DFT results

Compound & Space group & System & Method & Remark & Result \\
\hline
rhombohedral Zn$_3$BeS$_4$ (zinc beryllium sulfide) & R3m & (11$\bar{2}$0) surface & r²SCAN+rVV10 & - & VBM depth below vacuum 6.4 eV \\
rhombohedral Sr$_2$Au$_6$Ge$_3$ (strontium gold germanide) & R$\bar{3}$c & (01$\bar{1}$2) surface & r2SCAN & - & γ$_{surf}$ 0.5 J/m² \\
tetragonal intermetallic TiMoAl$_6$ & P4/mmm & - & r2SCAN & - & volume per atom 15 Å^3/atom \\
V5SiB2 & I4/mcm & wavelength: 350, thickness: 10 & PBEsol, for the best-conducting or the mean polarisation & above a zero of ε1 at 0.38 eV that is too damped to count & ħω_p of the lowest plasmon (most conductive polarisation or polarisation average) 21.24 eV \\
trigonal GeSiTe$_3$ & P$\bar{3}$1m & - & r²SCAN+rVV10 & - & formation energy -0.1 eV/atom \\
orthorhombic Sr$_4$Zr$_3$O$_{10}$ (strontium zirconium oxide) & Pbca & (001) surface & r2SCAN & - & VBM depth below vacuum 4.4 eV \\
monoclinic Cs$_4$P$_2$Se$_9$ & C2/c & - & r²SCAN+rVV10 & - & aa component of the lattice thermal conductivity tensor at room temperature (BTE with r2SCAN force constants) 0.38 W/m-K; lattice contribution to the thermal conductivity along b at room temperature (Boltzmann transport, r2SCAN meta-GGA) 0.29 W/m-K; c-axis phonon thermal conductivity κ$_{ph}$ at room temperature (Boltzmann transport equation, r²SCAN meta-GGA) 0.29 W/m-K; phonon mean free path at which the normalized cumulative κ$_L$ reaches 0.5 (BTE with r2SCAN, T = 300 K) 5.0 nm; isotope-pure κ$_{ph}$ at room temperature, averaged over directions (BTE, r2SCAN) 0.32 W/m-K; r2SCAN BTE 4ph share of heat-carrying phonon scattering at room temperature 20.4 % \\
FeSi-type RuSi & P213 & - & Boltzmann equation in r²SCAN & - & ratio of coherence conductivity κ$_c$ to total lattice thermal conductivity κ$_L$ at room temperature (BTE with the r2SCAN functional) 1.05 %; κ$_{ph}$ anisotropy ratio (max/min, 300 K, r2SCAN-BTE) 1.00; κ$_{lat}$ along the lowest-conductivity axis (T = 300 K, BTE, r²SCAN) 16.02 W/m-K; mean relative spectral width of the phonon modes at room temperature from Boltzmann transport theory at the r²SCAN level 0.65 %; BTE-calculated mean phonon thermal conductivity κ$_{ph}$ at room temperature using the r²SCAN functional 16.02 W/m-K; direction-averaged κ$_L$ (r2SCAN, 300 K, 20 nm grains) 5.15 W/m-K \\
tetragonal ZrTaSi (zirconium tantalum silicide) & I4/mmm & - & r2SCAN & - & incompressibility 162 GPa \\
Cd2SiO4 & Pnma & - & HSE06 & - & static dielectric constant ε$_0$ 7 \\
monoclinic K$_2$Cr$_3$Te$_6$ (potassium chromium telluride) & C2/m & - & r²SCAN+rVV10 & - & photon-energy span of the optically clear window above the lowest-lying plasmon mode 0.00 eV; photon-energy span of the hyperbolic band 0.27 eV; chroma C* 2; L* 62; CIE a* -1; colour coordinate b* 2 \\
Be2Ge2SbP3 & C2 & - & r²SCAN+rVV10 & - & formation energy -0.2 eV/atom \\
cubic CsAu$_3$Te$_3$ (cesium gold telluride) & Pm$\bar{3}$n & (111) surface & r²SCAN+rVV10 & - & work function 4.5 eV \\
monoclinic Ta$_2$NbMoTe$_8$ (tantalum niobium molybdenum telluride) & Pm & - & vdW-DF3-opt2 & - & volume per atom 26 Å^3/atom \\
AlHf$_2$N MAX phase & P6$_3$/mmc & compare: mixture & PBEsol & - & PBEsol equilibrium volume 15.41 Å^3/atom; E$_f$ (PBEsol) -1.164 eV/atom \\
ZnCrF5 & C2/c & (10-2) surface & r²SCAN+U & - & γ$_{surf}$ 0.6 J/m² \\
tetragonal intermetallic Fe$_7$Ga & I4/mmm & - & r2SCAN & - & ρ 8.05 g/cm^3; ΔE vs. competing phases 3 meV atom⁻¹; cohesive energy (E$_{coh}$) 4.50 eV/atom; density of states at the Fermi level 0.53 per eV per atom \\
tetragonal Ti$_2$TaSi$_2$ (titanium tantalum silicide) & P4/mbm & - & Ziman's formula (on r²SCAN's electron-phonon coupling, with PBEsol's spin-orbit correction) & - & r2SCAN phonon-limited temperature coefficient of resistivity α at room temperature with any correction for spin-orbit coupling 0.411 % per K \\
monoclinic RhSnS (rhodium tin sulfide) & P2$_1$/c & - & r2SCAN & - & κ$_L$ along the highest-κ direction at room temperature (r2SCAN, BTE) 14.90 W/m-K; lattice thermal conductivity enhancement on isotopic purification at room temperature (r2SCAN) 2.84 % \\
rhombohedral CrP$_2$Se$_6$ & R3 & (0001) surface & r2SCAN & - & γ$_{surf}$ 0.0 J/m² \\
rocksalt GaTe & Fm$\bar{3}$m & - & the Boltzmann equation for a metal (r²SCAN, scaled by Ziman's formula, with PBEsol's spin-orbit correction) & - & phonon contribution to the resistivity at 77 K from Ziman's formula with the r2SCAN functional and any spin-orbit coupling (SOC) correction 3.60 uOhm cm \\
rhombohedral SnSb$_3$ (tin antimonide) & R$\bar{3}$m & - & r2SCAN & - & ρ 6.51 g/cm^3; ΔE vs. competing phases 18 meV atom⁻¹; cohesive energy (E$_{coh}$) 2.72 eV/atom; density of states at the Fermi level 0.27 per eV per atom \\
tetragonal intermetallic MnFeCo$_2$ & P4/mmm & (001) surface & r2SCAN & - & γ$_{surf}$ 2.6 J/m² \\
hexagonal Hf$_2$Se (hafnium selenide) & P6$_3$/mmc & - & r²SCAN, for the best-conducting or the mean polarisation & above a zero of ε1 at 0.51 eV that is too damped to count & ħω_p of the lowest plasmon (most conductive polarisation or polarisation average) 19.02 eV \\
monoclinic NdTa$_3$O$_9$ (neodymium tantalum oxide) & P2$_1$/m & - & r2SCAN & 4f moments left out & total magnetic moment per atom 0.0 μ_B/atom \\
orthorhombic Er$_2$GaTe (erbium gallium telluride) & Cmcm & - & r2SCAN & - & volume per atom 25 Å^3/atom \\
HfSe2 & P-3m1 & - & r²SCAN+rVV10 & - & κ$_L$ along the highest-κ direction at room temperature (r2SCAN, BTE) 11.48 W/m-K \\
Y3Cu4Si4 & Immm & - & r²SCAN+rVV10 & - & total magnetic moment per atom 0.0 μ_B/atom \\
chalcopyrite InCuTe$_2$ & - & (111) surface & r²SCAN+rVV10 & may be polar & γ$_{surf}$ 0.6 J/m² \\
tetragonal PtVO$_4$ (platinum vanadium oxide) & I4$_1$md & temperature: 300, mass of: Pt, mass: 51.0 & Boltzmann equation in the hybrid HSE06, with Pt's mass set to 51 & without scattering by spins & κ$_{ph}$,b (300 K, HSE06 BTE, modified mass for one atomic species) 17.08 W/m-K; c-axis κ$_L$ at room temperature (HSE06, phonon BTE, one element's mass modified) 24.71 W/m-K \\
triclinic ZnV$_{13}$O$_{18}$ (zinc vanadium oxide) & P1 & - & r²SCAN+U & - & highest magnetic moment on any atom 1.93 Bohr magnetons; saturation magnetization 0.00 T; energy of the lowest non-ferromagnetic order relative to the ferromagnetic state -90 meV per magnetic atom \\
rhombohedral Sb$_3$Te$_2$ & R$\bar{3}$m & - & r²SCAN+rVV10 & - & E$_p$,mid/E$_p$,max of the three principal plasma energies 1; solar absorptance α$_s$ (flat surface) 34 %; luminous transmittance in daylight (10 nm film) 8 %; quasi-static Q$_{LSPR}$ (−ε$_1$/ε$_2$) at 633 nm 0.18; reflectivity at 633 nm 71 %; reflectance contrast between polarisations at 633 nm 6 points \\